K3Sb in P63/mmc, (0001) surface, 10.7 Å film by LDA => calculated band gap 0.5 eV [expt.: bulk K3Sb (α, P63/mmc): band gap = 1.1 eV]
strontianite (SrCO3) in Pnma, (001) surface, 17.0 Å film by GGA-PBE => surface energy 0.6 J/m²